First-principles data

rev-vdW-DF2 on r²SCAN+rVV10 geometries run on one Cu atom on a substrate-free 1T-HfSe₂ single layer with an isolated Se vacancy in the upper atomic plane of Se (remark: not checked against measurements) finished: ΔE‡ for downward passage through the sheet, relative to the landing site on the upper face = 1.04 eV, out-of-plane diffusion barrier across the sheet from the bottom side, from the landing site = 0.37 eV
RPBE on r²SCAN+rVV10 geometries run on one Cr atom on free-standing monolayer 1T-HfSe2 with two Se vacancies, one in each face and as close as they can be (remark: not checked against measurements; the empty opening is metastable; assumes that the spin changes freely) finished: energy barrier for passing through the monolayer from the landing site = 1.17 eV
r²SCAN+rVV10 run on one indium atom on an unsupported 1H-MoS₂ monolayer with two neighbouring columns of sulfur removed (remark: not checked against measurements) finished: energy barrier for passing through the monolayer from the landing site = 2.80 eV
RPBE on r²SCAN+rVV10 geometries run on one Ir atom on free-standing pristine monolayer 1T-ZrS2 (remark: not checked against measurements; may not be converged) finished: energy barrier for passing through the monolayer from the landing site = 1.77 eV
HSE06+rVV10 on r²SCAN+rVV10 geometries run on one nickel atom on an unsupported 1H-WS₂ monolayer with two neighbouring columns of sulfur removed (remark: not checked against measurements) finished: energy barrier for passing through the monolayer from the landing site = 2.22 eV
HSE06+rVV10 on r²SCAN+rVV10 geometries run on one Cr atom on free-standing monolayer 1H-MoS2 with Nb in place of one Mo (remark: not checked against measurements; assumes that the spin changes freely) finished: energy barrier for passing through the monolayer from the landing site = 4.83 eV
RPBE on r²SCAN+rVV10 geometries run on one V atom on free-standing pristine monolayer 1T-ZrS2 (remark: not checked against measurements; assumes that the spin changes freely) finished: energy barrier for passing through the monolayer from the landing site = 2.16 eV
rev-vdW-DF2 on r²SCAN+rVV10 geometries run on one hafnium atom on an unsupported InSe monolayer with one selenium vacancy on the upper side (remark: not checked against measurements; may not be converged; the atom pulls one of the sheet's from its place; a trap on the path costs more to leave; the highest hop lies on one face, not in the crossing) finished: ΔE‡ for downward passage through the sheet, relative to the landing site on the upper face = 0.29 eV, out-of-plane diffusion barrier across the sheet from the bottom side, from the landing site = 0.89 eV
RPBE on r²SCAN+rVV10 geometries run on single Ir adatom on free-standing pristine monolayer 1H-WSe₂ under 6% biaxial tensile strain (remark: not checked against measurements; a trap on the path costs more to leave) finished: energy barrier for passing through the monolayer from the landing site = 0.81 eV
r²SCAN+rVV10 run on Mn single atom on freestanding graphene with a one-hexagon pore whose 6 edge atoms are singly passivated by H (remark: not checked against measurements; assumes that the spin changes freely) finished: energy barrier for passing through the monolayer from the landing site = 1.57 eV
HSE06+rVV10 on r²SCAN+rVV10 geometries run on one W atom on free-standing pristine monolayer h-BN, at 4% biaxial tension (remark: not checked against measurements; assumes that the spin changes freely) finished: energy barrier for passing through the monolayer from the landing site = 3.31 eV
rev-vdW-DF2 on r²SCAN+rVV10 geometries run on one aluminum atom on an unsupported GaS monolayer with one sulfur vacancy on the upper side (remark: not checked against measurements; a trap on the path costs more to leave; from below, a trap on the path costs more to leave) finished: ΔE‡ for downward passage through the sheet, relative to the landing site on the upper face = 1.62 eV, out-of-plane diffusion barrier across the sheet from the bottom side, from the landing site = 1.52 eV
HSE06+rVV10 on r²SCAN+rVV10 geometries run on free-standing monolayer 1T-PtSe₂ with one Pt vacancy and one adsorbed In atom (remark: not checked against measurements; may not be converged; a trap on the path costs more to leave; from below, a trap on the path costs more to leave; leaving the opening costs more) finished: ΔE‡ for downward passage through the sheet, relative to the landing site on the upper face = 0.32 eV, out-of-plane diffusion barrier across the sheet from the bottom side, from the landing site = 0.95 eV
HSE06+rVV10 on r²SCAN+rVV10 geometries run on Hf (single atom) / free-standing pristine 1L 1T-HfSe₂ (remark: not checked against measurements; assumes that the spin changes freely) finished: energy barrier for passing through the monolayer from the landing site = 1.76 eV
r²SCAN+rVV10 run on Zr (single atom) / free-standing pristine 1L 1T-ZrS₂ (remark: not checked against measurements) finished: energy barrier for passing through the monolayer from the landing site = 2.58 eV
RPBE on r²SCAN+rVV10 geometries run on one potassium atom on an unsupported hexagonal BN monolayer with a 21.8° tilt boundary of five- and seven-membered rings, with B-B bonds (remark: not checked against measurements) finished: ΔE‡ for downward passage through the sheet, relative to the landing site on the upper face = 8.12 eV, out-of-plane diffusion barrier across the sheet from the bottom side, from the landing site = 7.88 eV
RPBE on r²SCAN+rVV10 geometries run on one Sn atom on free-standing pristine monolayer h-BN (remark: not checked against measurements; assumes that the spin changes freely) finished: energy barrier for passing through the monolayer from the landing site = 8.14 eV
RPBE on r²SCAN+rVV10 geometries run on one titanium atom on an unsupported hexagonal BN monolayer with a 21.8° tilt boundary of five- and seven-membered rings, with N-N bonds (remark: not checked against measurements; a lower path may be missing; a trap on the path costs more to leave; from below, a trap on the path costs more to leave; the highest hop lies on one face, not in the crossing) finished: ΔE‡ for downward passage through the sheet, relative to the landing site on the upper face = 0.91 eV, out-of-plane diffusion barrier across the sheet from the bottom side, from the landing site = 0.96 eV
rev-vdW-DF2 run on lone cobalt atom on a free-standing one-layer 1H-NbS₂ membrane with one vacant S column (two S atoms missing) (remark: not checked against measurements) finished: energy barrier for passing through the monolayer from the landing site = 1.32 eV
r²SCAN+rVV10 run on one Sb atom on a substrate-free 1T-PtS₂ single layer with an isolated S vacancy in the upper atomic plane of S (remark: not checked against measurements; may not be converged) finished: ΔE‡ for downward passage through the sheet, relative to the landing site on the upper face = 3.13 eV, out-of-plane diffusion barrier across the sheet from the bottom side, from the landing site = 1.34 eV
r²SCAN+rVV10 run on single W adatom on free-standing pristine monolayer 1H-WSe₂ under 2% biaxial tensile strain (remark: not checked against measurements; the top is a crossing of two electronic states; a trap on the path costs more to leave; assumes that the spin changes freely) finished: energy barrier for passing through the monolayer from the landing site = 0.33 eV
r²SCAN+rVV10 run on single Ag atom on defective monolayer h-BN (free-standing, 4-atom vacancy: one B and its three first neighbours) (remark: not checked against measurements; leaving the opening costs more) finished: energy barrier for passing through the monolayer from the landing site = 0.03 eV, out-of-plane migration barrier through the layer, starting at the deepest site = 0.07 eV
r²SCAN+rVV10 run on one platinum atom on free-standing graphene with a six-atom hole (one ring) whose 6 rim atoms are replaced by nitrogen (remark: not checked against measurements; the atom falls into the opening, which then holds it; leaving the opening costs more) finished: energy barrier for passing through the monolayer from the landing site = 0.00 eV
r²SCAN+rVV10 run on single Hf atom on S-deficient freestanding monolayer 1H-WS₂, one S atom removed from the top surface (remark: not checked against measurements) finished: ΔE‡ for downward passage through the sheet, relative to the landing site on the upper face = 6.38 eV, out-of-plane diffusion barrier across the sheet from the bottom side, from the landing site = 2.74 eV